r2SCAN gives the (103) surface of Pd<sub>7</sub>SnSb<sub>2</sub> (space group I4/mmm) a workfunction of 4.48 eV.
r2SCAN predicts that Ca<sub>6</sub>BiO<sub>8</sub> (space group Fm-3m) has a calculated density of 4.29 g cm⁻³, an E<sub>compound</sub> − E<sub>competing</sub> phases of 51 meV per atom, a cohesive energy of 5.27 eV per atom and a density of states at the Fermi level of 0.21 per eV per atom.